{"compound": "GaMe3/Nb(110) (bare surface)", "system": "coverage 0.81 per nm², intact", "method": "rev-vdW-DF2", "remark": "at best metastable, as a reacted form is lower in r2SCAN+rVV10", "d_min(Ga_ads-Nb_surf) [Å]": 2.76}